InTi$_3$N [C2/m] / DFT-r2SCAN / shortest distance between two atoms: 2.064 Å
Ni$_3$Pt [C2/m] / DFT-PBEsol / shortest distance between two atoms: 2.477 Å
BTO (BaTiO$_3$) [C2/c] / DFT-HSE06 / shortest distance between two atoms: 1.734 Å
YO$_2$ [C2/m] / DFT-HSE06 / shortest distance between two atoms: 1.446 Å
Cu$_2$La$_2$O$_5$ [C2/m] / DFT-r2SCAN / shortest distance between two atoms: 1.872 Å
Sn$_5$SrTe$_6$ [C2/m] / DFT-r2SCAN / shortest distance between two atoms: 3.163 Å
Sn$_2$Mn$_3$ [R$\bar{3}$m], (10$\bar{1}$1) surface, 17.8 Å thick film / DFT-PBEsol (remark: not the ground state; doubtful: the cells may be in different spin or electronic states, so their differences needn't come from the stated change) / shortest distance between two atoms: 2.242 Å
PtZr$_2$Ge$_2$ [C2/m] / DFT-r2SCAN / shortest distance between two atoms: 2.457 Å